Computed values

Task: estimate the PBE result for Cr6Fe6C (Fd-3m).
Answer: formation enthalpy 0.12 eV atom⁻¹